{"compound": "Hf4AgHgN2", "space_group": "P-6m2, #187", "system": "1 + 1 superlattice", "method": "WC", "density of states within about 0.4 eV of the Fermi level [states/eV per atom]": 0.454}
{"compound": "B2 RhGa", "space_group": "Pm-3m", "experiment": "a = 3.006 Å (B2)", "method": "r2SCAN", "density [g/cm³]": 10.56, "mean distance to the nearest neighbour [Å]": 2.602, "lattice constant a [Å]": 3.005, "mean distance from Ga to its 8 nearest neighbours [Å]": 2.602}
{"compound": "Cd2In2BiSbSe2", "space_group": "Pm, #6", "system": "1 + 1 superlattice", "method": "PET-OMat-S (machine-learned potential)", "energy of formation [eV/atom]": -0.30}
{"compound": "Te2As2S", "system": "2D sheet, two layers, parallel, Te over Te", "method": "rVV10", "binding energy of the two layers [J/m²]": 0.295}
{"compound": "ordered Zr0.5Ti0.5Mn2", "space_group": "F-43m, #216", "method": "PBEsol", "lattice constant a [Å]": 6.793, "density [g/cm³]": 7.603, "mean distance to the nearest neighbour [Å]": 2.534, "mean distance from Mn to its 6 nearest neighbours [Å]": 2.402}
{"compound": "BaSrSn2N4", "space_group": "P2221, #17", "system": "2 + 2 superlattice", "method": "PBEsol", "mean electron mass [m_e]": 0.25}
{"compound": "RbCN", "space_group": "R3m, #160", "method": "WC", "volume [Å³/atom]": 21.1}
{"compound": "germanium diselenide", "space_group": "P21/c, #14", "method": "r2SCAN+D3(BJ)", "volume [Å³/atom]": 27.6}
{"compound": "LaYIr2As2", "space_group": "Imm2", "system": "1 + 1 superlattice", "method": "PET-MAD-S 1.6 (machine-learned potential)", "volume [Å³/atom]": 21.2}
{"compound": "ordered NbSe0.5S0.5", "space_group": "Pmm2, #25", "system": "3 + 3 superlattice", "method": "TPSS", "density of states within about 0.4 eV of the Fermi level [states/eV per atom]": 0.653}
{"compound": "Y3ZnN", "space_group": "Pm-3m", "method": "r2SCAN", "energy of formation [eV/atom]": -0.95}
{"compound": "SnHgSe2", "system": "2D sheet, two layers, parallel, Se over Sn", "method": "HSE06+D3(BJ)", "calculated smallest direct gap [eV]": 0.367}
{"compound": "NbAsP", "space_group": "Cm", "method": "r2SCAN", "mean distance from Nb to its 11 nearest neighbours [Å]": 2.817}
{"compound": "Mg4NiPdAl2", "space_group": "P-6m2, #187", "system": "3 + 3 superlattice", "method": "PBEsol", "energy of formation [eV/atom]": -0.36}
{"compound": "cubic CaSiO3 perovskite", "space_group": "Pm-3m", "method": "AM05", "calculated band gap [eV]": 3.80}
{"compound": "gallium selenide", "system": "2D sheet, two layers, parallel, Se over a deeper Se", "method": "HSEsol", "calculated smallest direct gap [eV]": 2.214}
{"compound": "TaNbMn2Ni4", "space_group": "P4/mmm", "system": "1 + 1 superlattice", "method": "r2SCAN", "density of states within about 0.4 eV of the Fermi level [states/eV per atom]": 0.657, "spin polarisation near the Fermi level [%]": -48.71, "largest spin moment on one atom [μB]": 3.047}
{"compound": "W2Co5Ir5", "space_group": "Pmmm, #47", "system": "1 + 1 superlattice", "method": "PBEsol+DMFT", "largest lasting moment of a d shell in the paramagnet [μB]": 0.357, "largest instantaneous moment of a d shell [μB]": 1.508, "mass enhancement of the quasiparticles": 1.423}
{"compound": "Hf3Nb3Sn2", "space_group": "R-3, #148", "system": "2 + 2 superlattice", "method": "r2SCAN", "density [g/cm³]": 10.84, "mean distance to the nearest neighbour [Å]": 2.716, "lattice constant a [Å]": 7.684, "lattice constant c [Å]": 18.90, "mean distance from Hf to its 14 nearest neighbours [Å]": 3.181, "mean distance from Nb to its 14 nearest neighbours [Å]": 3.146}
{"compound": "Al2NbVO8", "space_group": "Pmma, #51", "system": "2 + 2 superlattice", "method": "DD-r2SCANH", "calculated band gap [eV]": 5.61}
{"compound": "Mg2CoRhGa3", "space_group": "Cm, #8", "system": "1 + 1 superlattice", "method": "PET-OMat-S (machine-learned potential)", "elastic Debye temperature [K]": 322.5}
{"compound": "TaNbCr3Co", "space_group": "P2/c, #13", "system": "2 + 2 superlattice", "method": "r2SCAN", "net moment [μB/atom]": 0.48}
{"compound": "Mg4Ru2CuAg", "space_group": "P4/mmm, #123", "system": "2 + 2 superlattice", "method": "HSE06", "volume [Å³/atom]": 15.5}
{"compound": "TaNbFe2Ni4", "space_group": "Pmma, #51", "system": "2 + 2 superlattice", "method": "PBEsol", "density [g/cm³]": 10.88, "mean distance to the nearest neighbour [Å]": 2.511, "lattice constant a [Å]": 5.027, "lattice constant b [Å]": 3.746, "lattice constant c [Å]": 10.05, "mean distance from Ta to its 12 nearest neighbours [Å]": 2.560}